Computed values

According to DFT-PBEsol, the band of the Si-O stretch of O bonded to Ga and Si (one mode per cell) at the reacting site after the step O-SiMe3* + GaMe3 → O-GaMe2* + SiMe4 (earlier: SiMe3(NMe2) binds at O-H and loses NMe2 as HNMe2) on α-cristobalite SiO$_{2}$(101) surface with 4.9 single silanol groups per nm² (1.6 nm² supercell) (remark: not checked against measurements; the product may have lower forms; rough, from few k-points) has an infrared intensity per cell, sum of the two in-plane polarizations of 150 km/mol.